Within r2SCAN with half a core hole, an O atom (of a hydroxyl; neighbours Ga at 1.85 Å (which has 4 O), Zn at 2.18 Å (5 O); H at 0.972 Å; 0.97 Å from the defect) at interstitial H (charge +1; as a hydroxyl; nearest metals Ga at 2.4 Å, Zn at 2.5 Å, Ga at 3.1 Å, In at 3.2 Å and Zn at 3.7 Å) in amorphous In-Ga-Zn oxide (In:Ga:Zn = 3:2:1) (1 eV broadening, energy scale calibrated to ZnO's measured peak) (remark: not checked against measurements; a learned potential made the glass) is found to have a maximum cross section σ_max of the sole O K-edge absorption peak of 1.42 Mb.

An O atom (neighbours Ga at 1.86 Å (which has 5 O), Zn at 1.93 Å (4 O), Zn at 1.95 Å (5 O); 3.22 Å from the defect) at an O vacancy (charge +2; the missing O was bonded to 1 Ga and 3 Zn; nearest metals Ga at 2.5 Å, Zn at 2.6 Å, Zn at 2.7 Å, Zn at 2.8 Å and Ga at 3.6 Å) in amorphous Ga-Zn oxide (Ga:Zn = 1:1) (1 eV broadening, energy scale calibrated to ZnO's measured peak) was studied in LAK with a full core hole on r2SCAN geometries (remark: not checked against measurements; a learned potential made the glass; includes a lasting rearrangement of the glass), where its absolute height of the 1st of 3 peaks in the oxygen K-edge absorption spectrum equals 1.10 Mb, its absolute height of the 2nd of 3 peaks in the oxygen K-edge absorption spectrum equals 0.90 Mb and its O K-edge NEXAFS cross section at the 3rd of 3 maxima equals 0.47 Mb.

Within r2SCAN with half a core hole, an O atom (neighbours Zn at 1.97 Å (which has 4 O), In at 2.06 Å (4 O), Zn at 2.13 Å (4 O), In at 2.28 Å (6 O)) in amorphous InZnO_x (In/Zn = 1/2) (defect-free, quenched sample 5, 1 eV broadening, energy scale calibrated to ZnO's measured peak) (remark: not checked against measurements; a learned potential made the glass) is found to have an absolute height of the 1st of 3 peaks in the oxygen K-edge absorption spectrum of 0.93 Mb, an absolute height of the 2nd of 3 peaks in the oxygen K-edge absorption spectrum of 0.96 Mb and an O K-edge NEXAFS cross section at the 3rd of 3 maxima of 0.70 Mb.

Within LAK with a full core hole on r2SCAN geometries, an O atom (of a hydroxyl; neighbours In at 2.25 Å (which has 6 O), In at 2.29 Å (6 O), In at 2.30 Å (6 O); H at 0.983 Å; 0.98 Å from the defect) at interstitial H (charge +1; as a hydroxyl; nearest metals Zn at 2.4 Å, In at 2.5 Å, In at 2.6 Å, In at 2.7 Å and Zn at 2.8 Å) in amorphous InZnO_x (In/Zn = 2/1) (1 eV broadening, energy scale calibrated to ZnO's measured peak) (remark: not checked against measurements; a learned potential made the glass) is found to have an absolute height of the 1st of 3 peaks in the oxygen K-edge absorption spectrum of 1.45 Mb, an absolute height of the 2nd of 3 peaks in the oxygen K-edge absorption spectrum of 1.13 Mb and an O K-edge NEXAFS cross section at the 3rd of 3 maxima of 0.34 Mb.

An O atom (neighbours Zn at 1.91 Å (which has 4 O), Zn at 2.02 Å (4 O), Zn at 2.03 Å (4 O), In at 2.19 Å (5 O)) in amorphous In-Ga-Zn-O (In:Ga:Zn = 1:1:2) (defect-free, quenched sample 8, 1 eV broadening, energy scale calibrated to ZnO's measured peak) was studied in LAK with a full core hole on r2SCAN geometries (remark: not checked against measurements; a learned potential made the glass), where its absolute height of the 1st of 3 peaks in the oxygen K-edge absorption spectrum equals 0.97 Mb, its absolute height of the 2nd of 3 peaks in the oxygen K-edge absorption spectrum equals 1.04 Mb and its O K-edge NEXAFS cross section at the 3rd of 3 maxima equals 0.82 Mb.

Within r2SCAN with a full core hole, an O atom (of a hydroxyl; neighbours Ga at 1.91 Å (which has 5 O), Zn at 2.07 Å (5 O); H at 0.971 Å; 0.97 Å from the defect) at interstitial H (charge +1; as a hydroxyl; nearest metals Ga at 2.3 Å, Ga at 2.4 Å, Zn at 2.5 Å, Zn at 2.9 Å and Ga at 3.1 Å) in amorphous In-Ga-Zn-O (In:Ga:Zn = 1:3:2) (1 eV broadening, energy scale calibrated to ZnO's measured peak) (remark: not checked against measurements; a learned potential made the glass; includes a lasting rearrangement of the glass) is found to have an absolute height of the 1st of 3 peaks in the oxygen K-edge absorption spectrum of 1.60 Mb, an absolute height of the 2nd of 3 peaks in the oxygen K-edge absorption spectrum of 0.85 Mb and an O K-edge NEXAFS cross section at the 3rd of 3 maxima of 0.82 Mb.

An O atom (neighbours Ga at 1.84 Å (which has 4 O), Zn at 1.95 Å (4 O), Ga at 1.96 Å (5 O); 2.96 Å from the defect) at an O vacancy (charge 0; the missing O was bonded to 1 In, 1 Ga and 2 Zn; nearest metals In at 1.4 Å, Zn at 1.8 Å, Zn at 2.6 Å, Ga at 3.0 Å and Ga at 3.6 Å) in amorphous In-Ga-Zn-O (In:Ga:Zn = 3:1:2) (1 eV broadening, energy scale calibrated to ZnO's measured peak) was studied in LAK with a full core hole on r2SCAN geometries (remark: not checked against measurements; a learned potential made the glass), where its absolute height of the 1st of 2 peaks in the oxygen K-edge absorption spectrum equals 1.41 Mb and its absolute height of the 2nd of 2 peaks in the oxygen K-edge absorption spectrum equals 0.81 Mb.

An O atom (neighbours Ga at 1.85 Å (which has 4 O), Ga at 1.91 Å (5 O), Ga at 1.95 Å (5 O)) in amorphous GaZnO_x (Ga/Zn = 5/1) (defect-free, quenched sample 5, 1 eV broadening, energy scale calibrated to ZnO's measured peak) was studied in r2SCAN with half a core hole (remark: not checked against measurements; a learned potential made the glass), where its absolute height of the 1st of 3 peaks in the oxygen K-edge absorption spectrum equals 1.42 Mb, its absolute height of the 2nd of 3 peaks in the oxygen K-edge absorption spectrum equals 0.75 Mb and its O K-edge NEXAFS cross section at the 3rd of 3 maxima equals 0.59 Mb.